{"formula": "β-silicon nitride", "sg": "P63/m, no. 176", "case": "carbon–germanium complex (C_Si–Ge_Si), N↑ − N↓ equivalent to 1 μB at q = -1 and 0 μB at q = -2", "xc": "DD-r2SCAN + one-dimensional multiphonon theory with HSE06 coupling", "remark": "from an extrapolated curve; other routes probably dominate; such values missed their lab check badly, and real capture can be far faster", "direct multiphonon capture cross-section at 300 K (hole capture at charge -2) [cm²]": 1.6e-21}